First-principles data

(0001)-oriented α-quartz (SiO2) with 9.7 × 10¹⁴ geminal surface hydroxyls per cm², etch step (*O)2SiF2 + Cl2(g) → (*O)SiClF2 + *OCl (Cl2 breaking the Si-O back bond), 1.44 nm² cell / HSE06-D3(BJ)//r2SCAN+rVV10 with a CCSD(T) cluster correction (remark: not checked against measurements) / energy change on adsorption of the intact reactant (negative if bound) -0.32 eV
Si(111), with one H on each top Si atom, etch step (*Si)SiCl3 + HCl(g) → *SiH + SiCl4(g) (HCl breaking the last Si-Si back bond), 1.15 nm² cell / rev-vdW-DF2//r2SCAN+rVV10 (remark: not checked against measurements) / energy of adsorption before the reaction step (negative if bound) -0.19 eV / E_rxn, isolated reactants to isolated products -0.39 eV / energy of the adsorbed product state with respect to the separated reactants -0.58 eV / desorption energy of the product molecule 0.20 eV